First-principles data

| Crystal | Symmetry | Functional | Result |
|---|---|---|---|
| TlIn<sub>2</sub>CrBr<sub>6</sub> | P2<sub>1</sub>/c | r2SCAN+U+rVV10 | electrons per atom (filled shells, Cr 3d) 4.5; band centre from the valence band top (filled shells, Cr 3d) -2.97 eV; electrons per atom (filled shells, Br 4p) 5.3; band centre from the valence band top (filled shells, Br 4p) -2.62 eV |
| AgAu<sub>4</sub>Ga | Imma | r²SCAN | states at the Fermi level per eV per atom of its element (Ag 4d) 0.051; states at the Fermi level per eV per atom of its element (Au 5d) 0.090; states at the Fermi level per eV per atom of its element (Ga 4s) 0.16; states at the Fermi level per eV per atom of its element (Ga 4p) 0.35 |
| BaYPdSe<sub>3</sub> | Pnma | r2SCAN+rVV10 | mean Bader charge (Ba) 1.44 e; mean Bader charge (Y) 1.94 e; mean Bader charge (Pd) -0.05 e; mean Bader charge (Se) -1.11 e |
| La<sub>3</sub>Pd<sub>5</sub> | Cmcm | r²SCAN | electrons per atom (filled shells, La 5d) 2.0; band centre from the Fermi level (filled shells, La 5d) -2.56 eV; electrons per atom (filled shells, La 4f) 0.2; band centre from the Fermi level (filled shells, La 4f) -2.51 eV; electrons per atom (filled shells, Pd 4d) 9.3; band centre from the Fermi level (filled shells, Pd 4d) -3.20 eV |
| Zr3AsN | Cmcm | r²SCAN | absorption of a small sphere in water (400 to 700 nm) 18 μm²/μm³; absorption of a small sphere in water (700 to 1350 nm) 4.7 μm²/μm³ |
| TlTi<sub>2</sub>Br<sub>6</sub> | C2/m | r2SCAN+U+rVV10 | Curie Weiss temperature 422 K |
| Zr2V4Ga3N3 | C2/c | r²SCAN | electrons per atom (filled shells, Ga 4p) 2.4; band centre from the Fermi level (filled shells, Ga 4p) -3.62 eV; electrons per atom (filled shells, N 2p) 4.1; band centre from the Fermi level (filled shells, N 2p) -5.88 eV |
| Y<sub>2</sub>Cu<sub>3</sub>GaAl<sub>4</sub> | P-4m2 | r²SCAN | interband ε2 (3 eV) 15; interband ε2 (5 eV) 7.8 |
| CaPt2AlSn | P4/nmm | r²SCAN | resistivity times mean free path along worst axis 31.1 ×10⁻¹⁶ Ω m² |
| Ag<sub>4</sub>NiF<sub>6</sub> | P4/mnc | r2SCAN+U | mean spins with what they induce (Ni) 2 μB |
| Y<sub>3</sub>PtIn<sub>3</sub>Ge<sub>2</sub> | P-62m | r²SCAN | electrons per atom (filled shells, In 5p) 2.1; band centre from the Fermi level (filled shells, In 5p) -3.85 eV; electrons per atom (filled shells, Ge 4s) 1.3; band centre from the Fermi level (filled shells, Ge 4s) -9.16 eV; electrons per atom (filled shells, Ge 4p) 3.0; band centre from the Fermi level (filled shells, Ge 4p) -3.17 eV |
| Sr<sub>3</sub>Pt<sub>4</sub>Zn<sub>4</sub> | Immm | r²SCAN | colour CIELAB (L*) 77; colour CIELAB (a*) 1; colour CIELAB (b*) 4; colour CIELAB (C*) 4 |
| Rb<sub>4</sub>Re<sub>6</sub>S<sub>13</sub> | C2/c | r2SCAN+rVV10 | hole mass (at 7° from [10−1]) 0.86 m_e; hole mass (at 24° from the normal to the bc plane) 3.3 m_e; hole mass (along b) 6.0 m_e |
| Nb<sub>5</sub>Ga<sub>2</sub>Ge | I4/mcm | r²SCAN | calculated band gap 0.00 eV |
| ZnGeP<sub>2</sub> | P-4m2 | r²SCAN | elastic constant (C11) 169 GPa; elastic constant (C12) 25.5 GPa; elastic constant (C13) 59.1 GPa; elastic constant (C33) 138 GPa; elastic constant (C44) 69.6 GPa; elastic constant (C66) 37.5 GPa |
| LaSF | Pnma | r²SCAN | electrons per atom (filled shells, F 2p) 5.5; band centre from the valence band top (filled shells, F 2p) -4.65 eV |
| CaMnOS | Cmc2<sub>1</sub> | r²SCAN | mean Bader charge (Ca) 1.55 e; mean Bader charge (Mn) 1.29 e; mean Bader charge (O) -1.42 e; mean Bader charge (S) -1.42 e |
| K<sub>2</sub>Cr<sub>2</sub>GeSe<sub>6</sub> | C2/m | r2SCAN+rVV10 shifted to the HSE06 gap | refractive index at long wavelengths 2.80; electronic permittivity 7.82; refractive index at 589 nm 2.89; birefringence at long wavelengths 0.477; birefringence at 589 nm 0.260; onset of direct absorption at 1 per μm 1.61 eV |
| PtIn<sub>5</sub> | I4/mcm | r²SCAN | states at the Fermi level 0.18 per eV per atom |
| MoNiIr | Imm2 | r²SCAN | quadrupole coupling size (Ni) 4.04 MHz; highest NQR line (Ni) 2.15 MHz |
| Ag<sub>2</sub>CdSiSeS<sub>3</sub> | Cm | r²SCAN | electron density of states mass 0.20 m_e; effective density of conduction states at 300 K 2.3e+18 per cm³; distance to the next conduction band 1.58 eV; hole mass 1.1 m_e; hole density of states mass 2.7 m_e; effective density of valence states at 300 K 1.1e+20 per cm³ |
| ScMgNi<sub>2</sub> | Fm-3m | r²SCAN | mean Bader basin volume (Sc) 10.6 Å³; mean Bader basin volume (Mg) 5.5 Å³; mean Bader basin volume (Ni) 21.3 Å³ |
| YMg<sub>2</sub>SnN | P4/mmm | r²SCAN | sunlight absorbed by an opaque piece 56 %; daylight through a 10 nm film 26 %; width of hyperbolic range 0.00 eV; mean interband ε2 from 800 to 2500 nm 12 |
| PdAl<sub>7</sub> | Cmcm | r²SCAN | absorption of a small sphere in water (400 to 700 nm) 4.3 μm²/μm³; absorption of a small sphere in water (700 to 1350 nm) 1.0 μm²/μm³ |